Simulation summary

Task: estimate the r2SCAN+rVV10 with HSE06 band edges result for substitutional rhenium on the germanium site in alpha-GeTe (space group R3m, No. 160) (remark: a charge may not be stable; this method missed its lab check).
Answer: most positive thermodynamically stable charge state 2 e

Q: What does HSE06 hybrid DFT give for substitutional platinum in C (space group Fd-3m, No. 227)?
A: The most positive thermodynamically stable charge state is 2 e.